Calculated properties

According to derived from a search for surface states (r²SCAN), ordered CuGaW1.5Mo0.5O8 [P1, No. 1] (remark: the crystal distorts in a learned potential) has a share of the crystal's semilocal gap that the face keeps of 34 %. According to the study of a defect (r²SCAN, against HSE06's band edges), F in an interstitial position (F_{i}) in ordered Ga1.5Al0.5O3 [R3, No. 146] has a defect's formation energy in mid-gap, under the growth that favours it of 4.49 eV and a mid-gap cost of interstitial F from its element of 1.54 eV. At the r2SCAN level, NiPtSi2 [P21/m] shows a shear modulus of 86 GPa and a Young's modulus of 224 GPa. At the r2SCAN level, Zr7TiNi8BAs7 [Cm] shows a bulk modulus of 170 GPa. At the r2SCAN level, the (001) face of ScTiSi [P4/nmm, No. 129] shows a surface energy of 1.03 J/m2. According to HSE06, Ni2Cu2Zn3Sn [I-42d, No. 122] has a calculated band gap of 0.00 eV. At the rev-vdW-DF2 level, SrCaNd2Ga2O8 [P21] (remark: 4f moments left out) shows a net moment of 0.00 μB/atom. At the r2SCAN level, the (001) face of ordered Na1.5Li0.5Mo3Se4 [P-1, No. 2] shows an ionization energy of 3.42 eV. At the r2SCAN level, V3Ni10Ga [C2/m, No. 12] shows a volume of 11.0 Å³/atom. At the r²SCAN+rVV10 level, ReTe3 [Im-3] shows a calculated band gap of 0.00 eV. At the r²SCAN+rVV10 level, Mg4Rh2AgAuSb4 [I-4, No. 82] shows a density of 7.21 g/cm³, an energy above competing phases of 25 meV/atom, a cohesive energy of 3.57 eV/atom and a states at Fermi level of 0.43 per eV per atom. According to r2SCAN, the (101) surface of CaMnPt6Al2 [I4/mmm] has a surface energy of 1.44 J/m2. At the r²SCAN+rVV10 level, PrAsS [Pnma] shows an energy of formation of -1.83 eV/atom. At the r2SCAN level, Rh7Au5Be10 [Amm2] shows a volume of 11.7 Å³/atom. At the r²SCAN+rVV10 level, NiRu8Zn7Sb8 [Fm-3m, No. 225] shows a net moment of 0.00 μB/atom. According to r2SCAN, YAl3S6 [P-31c] has a bulk modulus of 15 GPa.